Calculated properties

Task: estimate the HSE06 on r2SCAN geometries result for a Ga atom (bonded to 4 O; 3.99 Å from the defect) at an O vacancy holding one H (charge +1; as H on metal; the missing O was bonded to 4 In; nearest metals In at 2.1 Å, In at 2.3 Å, In at 2.5 Å, In at 2.6 Å and Ga at 3.3 Å) in In-Ga-Zn oxide (amorphous, 4:1:1 metal atomic ratio) (remark: such values missed their lab check; a learned potential made the glass; the sign means little, as η is near 1).
Answer: quadrupole coupling C_Q of ⁷¹Ga -7.6 MHz

Task: estimate the binary-encounter-Bethe (BEB) theory on G0W0 levels//ωB97X-D3(BJ) result for gaseous CHI (name: iodomethylene) (remark: this method missed its lab check; a ground state's spin is unsure).
Answer: peak total electron-impact ionization cross section 7.89 Å²

Q: What does optB88-vdW//rev-vdW-DF2 give for the reaction CH3C* → CH3* + C* on Al/Cu-terminated θ-CuAl2(101) (remark: not checked against measurements; the surface itself rearranges)?
A: The reaction energy (each species adsorbed separately) is -0.04 eV.

Task: estimate the harmonic transition-state theory on r2SCAN+rVV10//rev-vdW-DF2 result for the reaction SiHCl3* → SiHCl2* + Cl* on Si-terminated CoSi2(111) precovered with 3.6 CO per nm² (1.12 nm² cell) (remark: the same calculation in rev-vdW-DF2 missed its lab check on clean surfaces' barriers).
Answer: log10 of the forward rate constant in s⁻¹ (200 °C) -3.0, log10 of the forward rate constant in s⁻¹ (300 °C) -0.3, log10 of the forward rate constant in s⁻¹ (400 °C) 1.7, log10 of the backward rate constant in s⁻¹ (300 °C, per site at unit coverages) -3.6 and log10 of the reaction probability per collision from the gas (300 °C, if the layer doesn't block it) -12.3

Task: estimate the HSE06 on r2SCAN+rVV10 geometries result for 2H-MoS2 (space group P63/mmc) with V replacing 3.12% of the Mo atoms (5.8×10²⁰ cm⁻³) (neutral dopants periodically arranged in the layered bulk, cell fixed to the undoped r2SCAN+rVV10 one, spin-orbit interaction omitted) (remark: not checked against measurements).
Answer: energy of the conduction valley at K relative to the valley between Γ and K (undoped host) -0.001 eV and change on doping in the energy of the conduction valley at K relative to the valley between Γ and K -0.017 eV

Task: estimate the DFT (r2SCAN) result for phosphorus incorporated on the nitrogen sublattice paired with manganese incorporated on the gallium sublattice in GaN (charge +2, C3v symmetry, atom: the defect's P, with 1 Mn and 3 Ga as neighbours).
Answer: single-atom (Einstein) wavenumber (stiffest axis, with all other atoms held) 414 cm-1, single-atom (Einstein) wavenumber (middle axis, with all other atoms held) 385 cm-1 and single-atom (Einstein) wavenumber (softest axis, with all other atoms held) 384 cm-1

Q: What does DFT (r2SCAN) give for interstitial H near the interface of pseudomorphic Si on Si0.75Ge0.25(001) (depth 2.7 Å in Si0.75Ge0.25 (interface 1), 2-fold Si coordination for q = +1, 1-fold for q = -1) (remark: one site in one model; shallow levels aren't counted)?
A: The stable charge with the Fermi level at the VBM of Si0.75Ge0.25 is 1 e and the stable charge with the Fermi level at the CBM of Si0.75Ge0.25 is -1 e.

Q: What does r2SCAN ΔSCF give for an O atom (of a hydroxyl; neighbours Zn at 2.01 Å (which has 4 O), Zn at 2.03 Å (4 O), Zn at 2.07 Å (4 O); H at 0.968 Å; 0.97 Å from the defect) at interstitial H (charge +1; as a hydroxyl; nearest metals Zn at 2.3 Å, Zn at 2.5 Å, Zn at 2.5 Å, Zn at 2.6 Å and Zn at 2.7 Å) in amorphous oxide of Ga and Zn in the atomic ratio 1:5 (remark: a learned potential made the glass; without the cell's charged background, about 0.2 eV higher per unit of positive charge)?
A: The core-level O 1s binding-energy shift (relative to its element's mean in the defect-free film) is 1.83 eV.

Task: estimate the DFT (r2SCAN) result for an added In atom in HfC [Fm-3m] (having taken the site of one C, which it pushed off).
Answer: Bader charge of In -0.32 e, magnetic moment of In 0 μB, relaxation volume 25.1 Å³, shortest In-C distance 2.22 Å and shortest In-Hf distance 2.57 Å

Q: What does DLPNO-CCSD(T)/CBS//B3LYP-D4 plus ωB97M-V/SMD solvation give for the aqueous cleavage of the Si-N bond of Si(OH)3-NHSiH3 (a cluster model of silicon nitride) by F⁻ (2 further explicit waters, etchant at 1 mol/L, an alternative to the lowest path found, associative path) (remark: this method missed its lab check; ωB97M-V's Si-N barriers are far below those from measured etch rates)?
A: The Gibbs energy barrier at 25 °C (largest rise from the reactants or any minimum reached first) is 56.3 kJ/mol.

Task: estimate the r2SCAN+rVV10 on rescaled r2SCAN geometries result for a fluorine interstitial defect in V2N [P-31m] (F2 partial pressure of 1 bar, provided no compound precipitates) (remark: not checked against measurements; beyond the dilute limit, so only a formal value).
Answer: log10 of the solubility in F atoms per host atom (100 °C) 5.6, log10 of the solubility in F atoms per host atom (400 °C) 0.9 and log10 of the solubility in F atoms per host atom (800 °C) -1.2

Task: estimate the HISS + transition-state theory with a kT/h prefactor result for a-ZrO2/a-Al2O3 interface with a nearby oxygen vacancy (5.2 Å into the amorphous Al2O3 from interface 1, total charge +2, reaction: H in the O vacancy + H on a nearby anion → the vacancy + H2) (remark: one path at one site in one model; not checked against measurements).
Answer: log10 of the zero-point-corrected forward rate per second (at 125 °C) 0.4 and log10 of the zero-point-corrected forward rate per second (at 400 °C) 5.7

Q: What does DFT (r2SCAN) give for strontium incorporated on the hafnium sublattice paired with silicon incorporated on the hafnium sublattice in ferroelectric orthorhombic HfO2 (charge -2, C1 symmetry, local vibrational mode: the 2nd highest of 3)?
A: The share of the mode's kinetic energy (on the defect's Si) is 0.28, the share of the mode's kinetic energy (on an O 1.66 Å from the defect's Si, the higher in share of 2 such) is 0.25, the share of the mode's kinetic energy (on an O 1.66 Å from the defect's Si, the lower in share of 2 such) is 0.21 and the share of the mode's kinetic energy (on an O 1.68 Å from the defect's Si) is 0.08.

Q: What does ωB97M-V/SMD//B3LYP-D4 give for the aqueous cleavage of the Si-Si bond of Si(OH)3-SiH(SiH3)2 (a cluster model of silicon) by HF2⁻ (3 further explicit waters, etchant at 1 mol/L, associative path) (remark: this method missed its lab check)?
A: The Gibbs energy barrier at 25 °C (largest rise from the reactants or any minimum reached first) is 46.0 kJ/mol, the log10 of the Eyring rate per bond in s⁻¹ (25 °C, 1 mol/L of etchant) is 4.7 and the log10 of the second-order Eyring rate constant per bond in L mol⁻¹ s⁻¹ (25 °C, dilute limit) is 4.7.

Task: estimate the r2SCAN with HSE06 band edges result for rhodium incorporated on the titanium sublattice in tausonite (SrTiO3).
Answer: zero phonon line (electron capture at charge 0) 1.89 eV, relaxation energy (electron capture at charge 0) 0.64 eV, mean phonon energy (electron capture at charge 0) 83 meV, lower bound on the Huang Rhys factor (electron capture at charge 0) 7.7, classical barrier to nonradiative capture (electron capture at charge 0) 0.60 eV and emission width at 300 K (electron capture at charge 0) 0.57 eV

Q: What does PBEsol on HSE06 geometries give for hafnium incorporated on the aluminum sublattice paired with chlorine incorporated on the oxygen sublattice in alpha-Al2O3 [R-3c] (charge +1, spin 1/2, about C1 symmetry, nucleus: Al with 5 O at 1.77 to 2.04 Å and 1 Cl at 2.13 Å, 4.06 Å from the atom with the most spin)?
A: The quadrupole coupling eQVzz/h of ²⁷Al is -6.16 MHz and the net spin on the atom (in its Voronoi cell) is 0.020 electrons.

Q: What does r2SCAN+rVV10 + harmonic transition-state theory on rescaled rev-vdW-DF2 geometries and vibrations give for C diffusion toward the bulk at the Mo(100) surface (C areal density 1.3 nm⁻², from the energetically preferred site in the top 2.15 Å to that 2.15–4.3 Å below the surface) (remark: the same calculation in rev-vdW-DF2 missed its lab check)?
A: The log10 of the rate constant in s⁻¹ (200 °C) is -9.0, the log10 of the rate constant in s⁻¹ (300 °C) is -5.2 and the log10 of the rate constant in s⁻¹ (400 °C) is -2.4.

Task: estimate the r2SCAN on HSE06 geometries result for Se on O's site in bixbyite In2O3 [Ia-3] (charge +1, spin 1/2, about C1 symmetry, nucleus: O with 4 In at 2.13 to 2.27 Å, 3.19 Å from the atom with the most spin) (remark: this charge is never the stable one).
Answer: quadrupole coupling eQVzz/h of ¹⁷O -2.00 MHz and net spin on the atom (in its Voronoi cell) 0.059 electrons

Q: What does hybrid DFT (HSE06) give for hydrogen interstitial defect in a-In-La-O, In/La = 5/1 (sample size 12 (sites that can act as electron traps), Fermi level at EC) (remark: a learned potential made the glass; not checked against measurements)?
A: The share of sites whose stable charge is +1 is 100 %.

Q: What does hybrid DFT (HSE06) give for interstitial H in the near-interface region of the HfO2/In-terminated InP(001) system (1.3 Å into the InP from interface 2, the lower cation-terminated (001) face of InP against HfO2, bonded to 1 O at charge +1, bonded to 1 Hf + 1 In at charge -1, Fermi level at the VBM of InP, against H2 molecules) (remark: one site in one model; its depth differs with its charge; not checked against measurements)?
A: The formation energy (charge +1) is -1.56 eV and the formation energy (charge -1) is 2.46 eV.

Task: estimate the HSE06 on r2SCAN geometries result for the recoil ejection of MoO from the surface of monolayer MoS2 containing O_S substitutional defects at 0.7 nm⁻² (kick along the outward normal to the entire MoO group with the ligands it shares with neighbours, 5 Mo–S and 2 O–Mo surface bonds, Mo 1.63 Å beneath the top atom, cell area 1.40 nm², 0 K) (remark: not checked against measurements).
Answer: frozen-atom removal energy (to take neutral MoO far away with every atom frozen) 15.18 eV

Q: What does ωB97M-V//ωB97X-D3(BJ) give for the gas-phase formation of WCl3F3 and HF from WCl2F4 and HCl by protonolysis (remark: this method missed its lab check on activation energies)?
A: The activation enthalpy at 298 K (from separated reactants, singlet path) is 100.9 kJ/mol.

Task: estimate the PBEsol ΔSCF on r2SCAN+rVV10 geometries result for a surface Ta atom (bonded to 5 N, and to C of the adsorbate; 0.6 Å below the adsorbate-free surface's top heavy atom; one of 2 alike) beside intact adsorbed CoCp2 on structurally distorted (100)-oriented cubic TaN with a bare surface (adsorbed at a surface density of 0.65 × 10¹⁴ per cm²) (remark: its lab check passed, but had no case like this; the thin slab distorts; the surface is metastable, as it has a lower form; partly dissociated, with a bond stretched by over 18%; the slab is probably too thin, so it may be 0.4 eV off).
Answer: core-level Ta 4f7/2 binding-energy shift (relative to the substrate's own line) -0.26 eV

Task: estimate the DFT (r2SCAN) result for an O atom (bonded to 2 Ga and 1 Zn; 3.77 Å from the defect) at interstitial H (charge -1; as a hydroxyl; nearest metals Zn at 2.3 Å, Ga at 2.4 Å, Ga at 2.5 Å, Zn at 2.6 Å and Ga at 3.3 Å) in amorphous oxide of Ga and Zn in the atomic ratio 2:1 (remark: not checked against measurements; a learned potential made the glass; it may ionize in a larger cell; metals trap two of the electrons; without the cell's charged background, about 0.2 eV higher per unit of positive charge; with the core hole its sign may differ).
Answer: initial-state O 1s binding-energy shift (relative to its element's mean in the defect-free film) 0.12 eV and initial-state O 1s binding-energy shift (relative to the same atom without the defect) 0.15 eV

Q: What does DFT (r2SCAN) give for P21/c-phase Hf0.5Zr0.5O2 with 12.5% of the cation sites taken by La and 6.25% of the anion sites taken by F (zero stress, one Hf14Zr14La4O60F4 special quasirandom structure (SQS)) (remark: not checked against measurements)?
A: The mean optical permittivity is 4.51.

Q: What does DFT (r2SCAN) give for an O atom (bonded to 1 In, 1 Ga and 2 Zn; 3.65 Å from the defect) at interstitial H (charge +1; as a hydroxyl; nearest metals Zn at 2.4 Å, Zn at 2.4 Å, In at 2.5 Å, In at 2.6 Å and In at 2.7 Å) in amorphous In-Ga-Zn oxide (In:Ga:Zn = 2:1:3) (remark: such values missed their lab check; a learned potential made the glass; the sign means little, as η is near 1)?
A: The quadrupole coupling C_Q of ¹⁷O is 1.82 MHz and the field-gradient asymmetry η is 0.92.

Task: estimate the r2SCAN+rVV10 result for zinc blende ZnO co-doped with 16.7% Li and 16.7% In on the cation sites (zero stress, one Zn32Li8In8O48 special quasirandom structure (SQS)) (remark: not checked against measurements).
Answer: energy relative to the wurtzite phase 8.9 meV per formula unit

Task: estimate the PBE0-D3(BJ)//ωB97X-D3(BJ) result for the gas-phase dissociative electron attachment e⁻ + BMe2(dmae) → BMe2⁻ + dmae (dmae: 2-dimethylaminoethoxo) (remark: not checked against measurements).
Answer: thermochemical threshold energy at 0 K 5.71 eV

Task: estimate the RPBE//rev-vdW-DF2 result for Al(CH3)3Cl adsorbate on NiAl(100), Al-terminated (remark: the same calculation in rev-vdW-DF2 missed its lab check; a bond is so stretched that an adsorbate may be little more than its pieces; some starts fell apart, so it may be short-lived).
Answer: formation energy (against Al(s), CH4(g), HCl(g) and H2(g)) 0.26 eV

Task: estimate the hybrid DFT (HSE06) result for iridium incorporated on the gallium sublattice in GaAs (charge 0, spin 1, about Cs symmetry, nucleus: Ga with 4 As at 2.45 Å, 4.05 Å from the atom with the most spin, mean of 2 alike) (remark: the ground state is unsure; the isotropic part lacks core polarization).
Answer: principal ⁶⁹Ga hyperfine value (smallest in size) 41.8 MHz, principal ⁶⁹Ga hyperfine value (middle in size) 42.9 MHz and principal ⁶⁹Ga hyperfine value (largest in size) 52.8 MHz

Q: What does LAK with a full core hole on r2SCAN geometries give for an O atom (neighbours Ga at 1.84 Å (which has 4 O), Ga at 1.88 Å (3 O), In at 2.07 Å (5 O); 2.97 Å from the defect) at an O vacancy (charge 0; the missing O was bonded to 1 In, 1 Ga and 1 Zn; nearest metals Ga at 1.5 Å, Zn at 1.7 Å, In at 2.3 Å, Zn at 3.0 Å and Zn at 3.2 Å) in amorphous InGaZnO4 of low density (5.24 g/cm³) (remark: such values missed their lab check; a learned potential made the glass; the structure isn't a minimum in HSE06)?
A: The shift of the onset of the O K-edge absorption (relative to the same atom without the defect) is -0.56 eV and the shift of the centroid of the O K-edge absorption (relative to the same atom without the defect) is -0.01 eV.

Q: What does r2SCAN+rVV10 give for the reaction Si-CH3 + CH3OH → Si-OCH3 + CH4 of one molecule with one Si-CH3 bond in methylated silica glass (SiCOH) with equal numbers of methyl groups and Si atoms (simulation cell Si22C22O33H66) (for one representative 1.86 Å Si–C bond, attacked Si coordinated by 2 O and 2 C, leaving C by 3 H and 1 Si, at 110°, 111° and 112° to the breaking bond) (remark: this method missed its lab check on reaction energies; the glass is a bond-switching model)?
A: The reaction energy (from the free gas and the empty glass, with the by-product removed to the gas, negative if favourable) is -1.31 eV.